Computed values

Crystal	Space group	System	Theory	Remark	Result
cubic Sc2O3	Ia-3	interstitial Mo	G0W0@r2SCAN + r2SCAN relaxation energies	a lower state may be missing; less sure for a partly filled d or f shell; an unsure finite-size correction; the host's gap may be too narrow; not converged with the cell's size; not checked against measurements	(6+/5+) level relative to the valence band maximum 0.96 eV
cadmium telluride (CdTe)	-	Er_Cd	r2SCAN+rVV10 with HSE06 band edges + a hydrogenic model with r2SCAN's band mass	spin-orbit coupling matters here, and is left out; this method missed its lab check; 4f levels left out	(+/0) level relative to the valence band maximum 1.56 eV; donor ionization energy (+/0) 0.01 eV
zinc-blende InP	F-43m	Os on In's site, in its lowest form at each charge	DD-r2SCAN	-	(+/0) level relative to the valence band maximum 1.07 eV; pressure coefficient of the (+1/0) transition level relative to the valence band maximum -10 meV/GPa; pressure dependence of the (+1/0) level depth below EC, d(EC − ET)/dP 98 meV/GPa
magnesium oxide (MgO)	-	nearest-neighbor Ti_Mg–H_i pair, in its lowest form at each charge	r2SCAN	not checked against measurements	(+/0) level relative to the valence band maximum 3.50 eV; pressure coefficient of the (+1/0) transition level relative to the valence band maximum 14 meV/GPa; pressure dependence of the (+1/0) level depth below EC, d(EC − ET)/dP 48 meV/GPa
tausonite (strontium titanate)	-	Pt_Sr	HSE06	spin-orbit coupling matters here, and is left out; less sure for a partly filled d or f shell; the host's gap is unsure	(2+/0) level relative to the valence band maximum 1.38 eV; (2+/0) level's depth below the conduction band minimum 1.95 eV
wurtzite cadmium selenide	-	Ag_i	r2SCAN+rVV10 with HSE06 band edges + a hydrogenic model with r2SCAN's band mass	a lower state may be missing; spin-orbit coupling matters here, and is left out; less sure for a partly filled d or f shell	(+/0) level relative to the valence band maximum 1.57 eV; donor ionization energy (+/0) 0.02 eV
extra Sn atom in PSG with P:Si = 1:8	-	mean over cells' lowest sites	r2SCAN+rVV10 on r2SCAN geometries	not checked against measurements; the glass is a bond-switching model; charge or spin leaves the guest in some cells; inside a band	(3+/2+) level relative to the valence band maximum -1.23 eV
HfZrO4	Pc	Al on Zr's site next to interstitial H, net spin 1 μB at charge -1 and 0 μB at charge -2, in a metastable form at charge -1	DD-r2SCAN	one charge is never the lowest (negative U)	(-/2-) level relative to the valence band maximum 2.88 eV; (-/2-) level's depth below the conduction band minimum 3.45 eV
zinc-blende Si0.5Ge0.5	F-43m, No. 216	nearest-neighbor V_Si–H_i pair, an ordered alloy, net spin 1 μB at charge 0 and 2 μB at charge -1	HISS	the spin is unsure; this method missed its lab check	acceptor ionization energy (0/-) 0.60 eV; (0/-) level's depth below the conduction band minimum 0.76 eV
wurtzite BeO	P63mc	Li on Be's site next to a vacancy of O, in its lowest form at each charge	DD-r2SCAN	not checked against measurements	acceptor ionization energy (0/-) 6.25 eV; pressure coefficient of the (0/-1) transition level relative to the valence band maximum -11 meV/GPa; pressure dependence of the (0/-1) level depth below EC, d(EC − ET)/dP 61 meV/GPa
gallium nitride (GaN)	-	nearest-neighbor Cd_Ga–S_N pair, in its lowest form at each charge	DD-r2SCAN	not checked against measurements	(+/0) level relative to the valence band maximum 0.34 eV; pressure coefficient of the (+1/0) transition level relative to the valence band maximum -3 meV/GPa; pressure dependence of the (+1/0) level depth below EC, d(EC − ET)/dP 41 meV/GPa
rutile tin dioxide	P42/mnm, No. 136	Ca_Sn, in its lowest form at each charge	HSE06	not checked against measurements	(-/2-) level relative to the valence band maximum 1.15 eV; pressure coefficient of the (-1/-2) transition level relative to the valence band maximum -1 meV/GPa; pressure dependence of the (-1/-2) level depth below EC, d(EC − ET)/dP 56 meV/GPa
bixbyite indium oxide	Ia-3, No. 206	Se_O, net spin 1 μB at charge +5 and 0 μB at charge +4	HSE06	it has rearranged away from the named sites; one charge is never the lowest (negative U); an unsure charge correction; the host itself traps this carrier about as well	(5+/4+) level relative to the valence band maximum 0.14 eV; (5+/4+) level's depth below the conduction band minimum 2.47 eV
β-Ga2O3	C2/m	Sr on Ga's site, on the Ga site with 6 O neighbours at a mean 2.00 Å, net spin 1 μB at charge 0 and 0 μB at charge -1	HSE06	the same atoms are lower as another defect	acceptor ionization energy (0/-) 0.92 eV; (0/-) level's depth below the conduction band minimum 3.29 eV
CuAu-ordered Ga0.5Al0.5As	-	vanadium replacing aluminum, an ordered alloy	r2SCAN with HSE06 band edges	less sure for a partly filled d or f shell; this method missed its lab check	acceptor ionization energy (0/-) 1.59 eV; (0/-) level's depth below the conduction band minimum 0.26 eV
beta-Si3N4	P63/m	O on N's site next to a vacancy of N, on the N site with 3 Si neighbours at a mean 1.73 Å and the N site with 3 Si neighbours at a mean 1.74 Å, net spin 0 μB at charge +2 and 1 μB at charge +1, in a metastable form at charge +1	DD-r2SCAN	one charge is never the lowest (negative U); the pair isn't bound at some charges	(2+/+) level relative to the valence band maximum 3.62 eV; (2+/+) level's depth below the conduction band minimum 3.34 eV